| compound | system | theory | remark | result |
|---|---|---|---|---|
| gas-phase reaction cyclo[CH2CHCHCH2CHCHCHCH] → cyclo[CHCHCHCHCHCHCHCH] + H2 | - | r2SCAN-D4//PBE0-D3(BJ) | the same calculation in ωB97M-V missed its lab check on main-group barriers | Eyring activation enthalpy at 298 K (single step) 261.7 kJ mol⁻¹ |
| gas-phase reaction SiMe3(vinyl) → SiHMe3 + C2H2 | - | CCSD(T)//PBE0-D3(BJ) | not checked against measurements | one-step enthalpy of the transition state relative to the reactants at 298 K 370.4 kJ mol⁻¹ |
| the gas-phase reaction AsEt3 → AsHEt2 + C2H4 | - | ωB97M(2)//PBE0-D3(BJ) | not checked against measurements | one-step enthalpy of the transition state relative to the reactants at 298 K 282.6 kJ mol⁻¹ |
| gas-phase reaction Hf(CH3O)3Cp + C6H5OH → Hf(OC6H5)(CH3O)2Cp + CH3OH | second reactant: a molecular model of a phenolic hydroxyl; surface modeled: an oxidised carbon mask, or a resist | ωB97M-V//ωB97X-D3(BJ) | not checked against measurements; the saddle lies below the separated products | enthalpy of the singlet transition state relative to the separated reactants at 298 K -22.8 kJ mol⁻¹ |